Calculated properties

P_Si–C_i in 4H-silicon carbide (4H polytype, charge +1, spin 1, on the hexagonal site of Si, about Cs symmetry, nucleus: Si with 4 C at 1.82 to 1.90 Å, 2.56 Å from the atom with the most spin) was studied in DD-PBE0 on HSE06 geometries (remark: the isotropic part lacks core polarization), where its isotropic ²⁹Si hyperfine coupling a equals -27.5 MHz and its axial ²⁹Si hyperfine coupling b (A∥ = a + 2b) equals -2.81 MHz.
C_i–H_i in silicon (charge 0, spin 1/2, about C1 symmetry, nucleus: Si with 1 C at 1.84 Å and 2 Si at 2.28 Å, with the most spin) was studied in PBEsol on HSE06 geometries (remark: the isotropic part lacks core polarization), where its isotropic ²⁹Si hyperfine coupling a equals -111 MHz and its axial ²⁹Si hyperfine coupling b (A∥ = a + 2b) equals -34.5 MHz.
Within DD-PBE0 on HSE06 geometries, the Au_i defect in beta-silicon nitride (charge -2, spin 1/2, about Cs symmetry, nucleus: Si with 4 N at 1.78 to 1.89 Å and 1 Si at 2.47 Å, with the most spin, mean of 2 alike) (remark: this charge is never the stable one; the isotropic part lacks core polarization) is found to have an isotropic ²⁹Si hyperfine coupling a of -207 MHz and an axial ²⁹Si hyperfine coupling b (A∥ = a + 2b) of -23.6 MHz.
The Sc_Si defect in α-quartz silica (charge 0, spin 1/2, about C1 symmetry, nucleus: Si with 4 O at 1.59 to 1.67 Å, 1.67 Å from the atom with the most spin) was studied in hybrid DFT (HSE06) (remark: HSE06, which gave the structure, may spread the hole too far; the isotropic part lacks core polarization), where its isotropic ²⁹Si hyperfine coupling a equals 33.7 MHz and its axial ²⁹Si hyperfine coupling b (A∥ = a + 2b) equals -0.93 MHz.
Within hybrid DFT (HSE06), P on Si's site next to a vacancy of Si in zinc-blende SiGe (F-43m) (an ordered alloy, charge 0, spin 1/2, about C1 symmetry, nucleus: Si with 4 Ge at 2.40 to 2.41 Å, 2.4 Å from the atom with the most spin) (remark: the ground state is unsure; the isotropic part lacks core polarization) is found to have an isotropic ²⁹Si hyperfine coupling a of -8.80 MHz and an axial ²⁹Si hyperfine coupling b (A∥ = a + 2b) of -4.49 MHz.
The Cu_Si defect in disilicon dinitride oxide (Cmc2_1) (charge -2, spin 1/2, about C1 symmetry, nucleus: Si with 1 O at 1.64 Å and 3 N at 1.65 to 1.74 Å, 2.93 Å from the atom with the most spin) was studied in DD-PBE0 on HSE06 geometries (remark: the isotropic part lacks core polarization), where its isotropic ²⁹Si hyperfine coupling a equals 4.53 MHz and its axial ²⁹Si hyperfine coupling b (A∥ = a + 2b) equals 0.48 MHz.